First-principles data

r2SCAN on HSE06 geometries run on InGaZnO4 (P2/m), Sn on Ga's site next to interstitial F, Ga and Zn ordered in rows, charge +1, spin 1/2, about Cs symmetry, nucleus: Ga with 4 O at 1.81 to 1.86 Å, 1.81 Å from the atom with the most spin (remark: the isotropic part lacks core polarization; in a test radical the isotropic part was over 25% off the all-electron value) finished: Fermi contact term for ⁶⁹Ga = -68.1 MHz, ⁶⁹Ga anisotropic hyperfine parameter b (A∥ = a + 2b) = 1.02 MHz
transition-state theory on rev-vdW-DF2//r2SCAN+rVV10 run on model SiOCH: methylated a-SiO2, 2.8 Si-CH3 nm⁻², 1.4 OH nm⁻², reaction Ru(tmm)(CO)3 → Ru(tmm)(CO)2* + CO (Ru(tmm)(CO)3 = tricarbonyl(trimethylenemethane)ruthenium), in-plane cell area 1.45 nm², pressure of the gas 10 Pa (remark: this method missed its lab check on sticking probabilities; one patch of a glass that a learned potential made; the slab may have a lower form; with estimated vibrations) finished: lg(k/s⁻¹) for the reaction starting from the adsorbed state, 250 °C = -3.7
transition-state theory on rev-vdW-DF2//r2SCAN+rVV10 run on clean Mo(110), reaction Mo(CO)6 → Mo(CO)5* + CO* at a full inhibitor layer of butanal (bound by butanal → C4H7O* + ½ H2; 5.9 per nm²), in-plane cell area 1.54 nm², pressure of the gas 10 Pa (remark: not checked against measurements; from a constrained structure, not a true saddle; the final products' energy is unknown; with estimated vibrations) finished: lg(r_net / s⁻¹) per site, competing pathways excluded, T = 150 °C = -58.4, lg(r_net / s⁻¹) per site, competing pathways excluded, T = 250 °C = -47.9, lg(r_net / s⁻¹) per site, competing pathways excluded, T = 350 °C = -40.8
r2SCAN+rVV10 run on Al(NMe2)3 adsorbed on Si(100)-(2×1), with one H on each dimer atom, molecularly adsorbed at 0.85 per nm² (remark: at best metastable, as a reacted form is lower in r2SCAN+rVV10) finished: net Bader charge of the adsorbate = 0.02 e, ΔE_vac on adsorption = -0.14 eV
RPBE on rescaled rev-vdW-DF2 geometries run on interstitial S atom beneath the Ru(0001) surface, S areal density 1.7 nm⁻², energetically preferred site between 2.15 and 4.3 Å deep (remark: the same calculation in rev-vdW-DF2 missed its lab check on pure metals; metastable, as a structure with a displaced host atom lies lower) finished: absorption energy (μ_S = E(H2S) − E(H2), gas-phase references, exothermic negative) = 4.33 eV, ΔE vs. S(ads) = 6.47 eV
transition-state theory on optB88-vdW//r2SCAN+rVV10 run on OH-terminated amorphous HfO2 (6.7 OH nm⁻²), (cyclopentadienyl)trimethoxohafnium adsorbed on a full inhibitor layer of bis(dimethylamino)dimethylsilane (bound by SiMe2(NMe2)2 + H* → SiC4H12N* + C2H7N; 1.7 per nm²), in-plane cell area 1.19 nm², pressure of the gas 10 Pa (remark: not checked against measurements; one patch of a glass that a learned potential made; with estimated vibrations) finished: log10(equilibrium coverage) of the molecularly adsorbed species at 250 °C, as a fraction of sites and with reactions neglected = -5.5
PBEsol ΔSCF on r2SCAN+rVV10 geometries run on hydroxylated alpha-phase Al2O3 (0001) with 15.3 × 10¹⁴ bridging OH groups per cm², C atom (in C8H10O2Ru; bonded to 2 H, C and Ru; one of 2 alike) of the adsorbed product of the step Ru(dmbd)(CO)3 → Ru(dmbd)(CO)2* + CO (dmbd = 2,3-dimethylbutadiene), θ = 0.73 nm⁻² (remark: its lab check passed, but had no case like this; the product may have lower forms) finished: C 1s XPS binding energy referred to the vacuum level of the surface before adsorption and calibrated to a single measured peak = 288.54 eV
transition-state theory on rev-vdW-DF2//r2SCAN+rVV10 run on Si(001)-(2×1):H surface, apart from the reacting sites, reaction Si2H6(g) → SiH3* + SiH3* (dissociative adsorption; SiH3 goes to the Si atom and SiH3 to the C atom) at the two atoms of one dimer (bare Si and bare C), cell cross-section 2.36 nm² parallel to the surface (remark: r2SCAN+rVV10 missed its lab check on barriers) finished: log10 k (s⁻¹) for barrier crossing from the adsorbed state, 800 °C = 9.6, log10 k (s⁻¹) for barrier crossing from the adsorbed state, 1000 °C = 9.9
rev-vdW-DF2 run on CHCC adsorbed on Si-terminated NbSi2(10-12) (remark: the surface itself rearranges) finished: net Bader charge of the adsorbate = -2.13 e, ΔΦ upon adsorption (1 adsorbate per 1.53 nm²) = -0.20 eV, maximum harmonic vibrational wavenumber of the adsorbate = 3006 cm^-1